Simulation summary

r²SCAN+rVV10 on rev-vdW-DF2 geometries gives single V adatom on a free-standing pristine 1H-TaS$_2$ monolayer (remark: this method missed its lab check; noisy, as this method makes the sheet falsely magnetic) an E$_{ads}$ at the most favorable site, referenced to the isolated atom, positive for binding of 4.54 eV and a ΔE$_{TS}$ for atom permeation, referenced to the gas-phase atom of -1.30 eV.